First-principles data

compound & symmetry & functional & remark & energy of mixing from ZrAgGe2 and ZrAgSi2 in the P4/nmm structure [meV/atom] \\
\hline
ordered ZrAgSi1.25Ge0.75 & I-42m & SOGGA & doubtful: it includes the strain energy of another functional's geometry & 9.575 \\